Zr2Ru3PdSi3 (Amm2, No. 38) by GGA-PBEsol => minimum optical phonon frequency ω_min at the Γ point (imaginary modes negative) 98.79 cm⁻¹
GaAl5P4As2 (P3m1, No. 156), zinc on the aluminum site (ZnAl) (site 1 of 5), Zn doping level: 5% by r2SCAN meta-GGA (remark: doubtful: the moment doesn't fit the electron count, so bands are partly filled on this k-mesh) => M_tot per cell 0.553 μB, maximum spin magnetic moment on a single atom 0.056 μB